DFT results

formula & symmetry & case & theory & remark & result \\
\hline
Rh2As & Fm-3m & - & HSE06 & not checked against measurements & ballistic conductance per unit area across the (001) plane 0.745 ×10¹⁵ S/m²; ballistic conductance per unit area across the (110) plane 0.710 ×10¹⁵ S/m²; ballistic conductance per unit area across the (111) plane 0.724 ×10¹⁵ S/m²; ⟨G/A⟩ in the ballistic limit, averaged over all plane normals 0.724 ×10¹⁵ S/m² \\
orthorhombic Zr2Ga3 & Fdd2, no. 43 & r²SCAN geometry, c < a < b setting & r2SCAN & - & ballistic conductance per unit area across the (001) plane 0.482 ×10¹⁵ S/m²; ballistic conductance per unit area across the (100) plane 0.340 ×10¹⁵ S/m²; ballistic conductance per unit area across the (010) plane 0.311 ×10¹⁵ S/m²; ballistic conductance per unit area across the (110) plane 0.338 ×10¹⁵ S/m²; ballistic conductance per unit area across the (101) plane 0.448 ×10¹⁵ S/m²; ballistic conductance per unit area across the (011) plane 0.463 ×10¹⁵ S/m² \\